DFT results

| Formula | System | Theory | Remark | Result |
|---|---|---|---|---|
| reaction HfCp2(NH)Cl* → HfCp2Cl* + NH* on Hf/N-terminated HfN(100) | - | harmonic transition-state theory on rev-vdW-DF2 | this method missed its lab check on barriers; a lower path, on which other bonds change too, may exist; the barrier may be too low, as DFT didn't follow the whole path; the barrier may be far too high, as the path may not begin at the reactant's lowest pose | log10 of the forward rate constant in s⁻¹ (200 °C) -9.8; log10 of the forward rate constant in s⁻¹ (300 °C) -5.9; log10 of the forward rate constant in s⁻¹ (400 °C) -3.2; log10 of the backward rate constant in s⁻¹ (300 °C, per site at unit coverages) 2.2 |
| amorphous In-Ga-O with In:Ga = 1:5 | In atom (neighbours O at 2.12, 2.15, 2.16, 2.20, 2.22 and 2.26 Å; nearest metal Ga at 3.09 Å; 4.85 Å from the defect) at an O vacancy holding one H (charge 0; as H on metal; the missing O was bonded to 1 In and 2 Ga; nearest metals Ga at 1.9 Å, In at 2.2 Å, Ga at 2.3 Å, Ga at 3.1 Å and Ga at 3.5 Å) | HSE06 on r2SCAN geometries | a learned potential made the glass; this form is never the stable one in HSE06 | net s spin on the atom (in its PAW sphere) 0.003 electrons; net p spin on the atom (in its PAW sphere) 0.002 electrons; net d spin on the atom (in its PAW sphere) 0.001 electrons |
| Si_2O≡Si dangling bond near the Si(001)/HfO2 interface | 0.6 Å into the Si from interface 2, the lower (001) face of Si against HfO2, total charge 0, reaction: among the atoms of Si-F + H2O, a step that breaks Si-F, Hf-O, O-Hf, Hf-O and O-H and forms Si-O, O-Hf, O-H, Hf-F and Hf-O | r2SCAN+rVV10 + transition-state theory with a kT/h prefactor | one path at one site in one model; a more direct path may be much lower; an end point may not be fully relaxed; not checked against measurements | log10 of the zero-point-corrected forward rate per second (at 125 °C) -9.9; log10 of the zero-point-corrected forward rate per second (at 400 °C) -0.4 |
| bare rutile TiO2(110) | surface O atom (bonded to H and 2 Ti; level with the adsorbate-free surface's top heavy atom) beside reacted HCOOH (split into CHO2 (on Ti) and H (on O)), coverage 0.87 per nm² | r2SCAN ΔSCF on r2SCAN+rVV10 geometries | other products may be lower | core-level O 1s binding energy (from the vacuum level of the adsorbate-free surface, calibrated to one measured line) 537.33 eV; core-level O 1s binding-energy shift (relative to the substrate's own line) 1.27 eV; initial-state part of the O 1s shift (relative to the substrate's own line) -0.01 eV; final-state (screening) part of the O 1s shift (relative to the substrate's own line) 1.28 eV |
| Ti-site co-substituted CaTiO3 perovskite (1 Zn + 2 Nb, 8-f.u. cell) | lowest arrangement found, stress-free, space group P1, pseudocubic axes a ≤ b ≤ c, single domain at 0 K and fixed strain | LDA | the same calculation in r2SCAN+rVV10 missed its lab check; the cell is polar, so this may be a frozen ferroelectric's response; r2SCAN+rVV10 overestimates undoped CaTiO3's permittivity | permittivity between fields of ±1 MV/cm (along b) 114; polarization induced by 1 MV/cm (along b, in the stiffer sense) 9.79 μC/cm²; energy density stored at 1 MV/cm (along b, in the stiffer sense) 4.03 J/cm³; polarization induced by 1 MV/cm (along b, in the softer sense) 10.24 μC/cm²; energy density stored at 1 MV/cm (along b, in the softer sense) 4.38 J/cm³ |
| reaction Ru(cymene)(tmm)* → Ru(cymene)* + tmm* on Ru(0001) precovered with 5.0 O per nm² | 1.59 nm² cell, cymene: p-cymene, tmm: trimethylenemethane | optB88-vdW//rev-vdW-DF2 | the same calculation in rev-vdW-DF2 missed its lab check on clean surfaces' barriers; the path may rise further; any barrier to entering the layer is left out; only an estimate, as no saddle converged | energy of the transition state relative to the gas-phase reactant -0.27 eV |
| single germanium adatom on 4H-SiC(0001) bearing one H on each top Si atom | - | r2SCAN+rVV10 | the adatom is metastable, as it's lower once it enters or rearranges the surface; it has partly or wholly broken a bond of the surface | distance to the nearest H atom (at its lowest site) 1.58 Å; height above the clean surface's outermost atom (at its lowest site) 1.05 Å; Bader charge (at its lowest site) 0.47 e; magnitude of its Hirshfeld spin moment (at its lowest site) 0.00 μB |
| Ge vacancy near the SiO2/Si0.75Ge0.25(110) interface (Si0.75Ge0.25 strained to Si) | 4.8 Å into the Si0.75Ge0.25 from interface 1, at a site bonded to 1 Ge + 3 Si | HISS | one site in one model; one charge is only metastable; a nearby site is lower; a lower state of another sort isn't counted; the same calculation in HSE06 missed its lab check | transition level above valence band of Si0.75Ge0.25 (+1/0) -0.11 eV |